First-principles data

Formula  Space group  Theory  Volume [Å³/atom]
Al$_{3}$Ca  #59  r²SCAN  21
InSrBaSbO$_{6}$  #216  r²SCAN  14
SrAgCoF6  P42nm  r2SCAN+U  16
Ag$_{6}$Pd$_{6}$Ba  #71  r²SCAN  18
Mn$_{3}$CrSc$_{2}$  #194  r²SCAN  17
PuMn$_{2}$RbBr$_{8}$  #147  r2SCAN+U+rVV10  34
NiFe5(PO4)6  P1  r2SCAN+U  12
Tc$_{2}$La$_{5}$O$_{12}$  #12  r²SCAN  15
Zn$_{3}$Ba$_{2}$Sb$_{2}$O$_{2}$  #139  r²SCAN  21
NiAuZn  I4mm  r²SCAN  14
Au$_{4}$CuMg$_{2}$Ca  #166  r²SCAN  19
Pt2MnIn  Pmmn  r²SCAN  16